PBE run on gold aluminum selenide (AuAlSe2) in P3m1, trigonal, in the unit cell of AuGaSe2 finished: average nearest-neighbor distance = 2.481 Å, mean distance between the aluminum site and the 4 closest atoms = 2.564 Å
vdW-DF-cx run on ordered W0.75Mo0.25S2 in Imm2, orthorhombic, -1% uniaxial strain parallel to [100] finished: orientationally averaged effective hole mass (harmonic average) = 0.659 m₀